Calculated properties

A (10-12) slab of hexagonal Sc₂Mn₃Co in P6₃/mmc, hexagonal (without spin polarization) was studied in DFT-PBEsol, where its WF equals 3.65 eV.
Within DFT-r2SCAN, a (1 1 2) slab of tetragonal MnPt in P4/mmm, tetragonal is found to have a WF of 4.41 eV.
Within DFT-r2SCAN, a (1 1 0) slab of orthorhombic Sm₆Fe₂Ga in Immm, orthorhombic is found to have a WF of 3.23 eV.
A (1 1 2) slab of orthorhombic VPdSi in Pnma, orthorhombic was studied in DFT-r2SCAN, where its WF equals 4.63 eV.
A (1 0 1) slab of orthorhombic Th₄AuAs₃ in Cmcm, orthorhombic was studied in r2SCAN+rVV10, where its WF equals 3.19 eV.
Within DFT-r2SCAN, a (2 2 1) slab of cubic MoMn in Fd-3m, cubic is found to have a WF of 4.00 eV.
Within DFT-r2SCAN, the (010) surface of Sr3Co2Ni4P6 in Immm is found to have a WF of 1.70 eV.
A (11-21) slab of C40 VSi₂ in P6₂22, hexagonal was studied in DFT-r2SCAN, where its WF equals 4.42 eV. In experiments on VSi2 (P6222), the work function is 3.2 eV (298 K).
Within r2SCAN+rVV10, a (0 1 1) slab of triclinic AgSbTe in P-1, triclinic is found to have a WF of 4.82 eV.
A (1 1 1) slab of cubic PaRu₃B in Pm-3m, cubic was studied in DFT-r2SCAN, where its WF equals 4.64 eV.
The (110) surface of FeCo3 in Fm-3m was studied in DFT-r2SCAN, where its WF equals 4.84 eV.
Within DFT-r2SCAN, a (11-26) slab of rhombohedral Th₂Mn₃Al in R-3m, rhombohedral is found to have a WF of 3.45 eV.
Within r2SCAN+rVV10, the (001) surface of BaSbAs2 in C2/m is found to have a WF of 2.52 eV.
The (10-12) surface of SrAuP in P63/mmc was studied in DFT-r2SCAN, where its WF equals 3.07 eV.
Within DFT-r2SCAN, the (001) surface of NdMo2O7 in P42/mnm is found to have a WF of 6.41 eV.
A (1 0 0) slab of tetragonal Bi₂NiO₆ in P4₂/mnm, tetragonal was studied in DFT-r2SCAN, where its WF equals 6.75 eV.
A (0 1 0) slab of monoclinic Mn₃CoNi₂ in C2/m, monoclinic was studied in DFT-r2SCAN, where its WF equals 4.05 eV.
Within DFT-r2SCAN, a (01-18) slab of rhombohedral ScSnO₂ in R-3m, rhombohedral is found to have a WF of 3.85 eV.
Within DFT-r2SCAN, a (1 1 0) slab of cubic LaMgCu₄ in F-43m, cubic is found to have a WF of 3.69 eV.
The (201) surface of LiFe2Ga4 in P4/mmm was studied in DFT-r2SCAN, where its WF equals 4.09 eV.
Within DFT-r2SCAN, a (3 1 0) slab of tetragonal CeSiC₂ in I-42d, tetragonal is found to have a WF of 2.77 eV.
Within DFT-r2SCAN, a (0 0 1) slab of tetragonal Li₈Fe₇CoAs₈ in P-4m2, tetragonal is found to have a WF of 2.91 eV.
The (11-20) surface of TlZn2AuO4 in R-3m was studied in DFT-r2SCAN, where its WF equals 5.09 eV.
Within DFT-r2SCAN, the (210) surface of FeN in P42/mmc is found to have a WF of 5.35 eV.